Simulation summary

| Formula | Space group | measured | Method | Result |
|---|---|---|---|---|
| Cs6OBr4 | R-3c | - | DFT-PBEsol | lattice constant a 13.54 Å; lattice constant c 17.19 Å; density 4.136 g/cm³; mean distance to the nearest neighbour 3.117 Å |
| Rh2Al5 | P6_3/mmc | a = 7.893, c = 7.854 Å (D8_11) | DFT-PBEsol | lattice constant a 7.879 Å; lattice constant c 7.829 Å; density 5.378 g/cm³; mean distance to the nearest neighbour 2.461 Å; shortest distance from Al to its first shell of neighbours 2.435 Å; longest distance from Al to its first shell of neighbours 3.071 Å |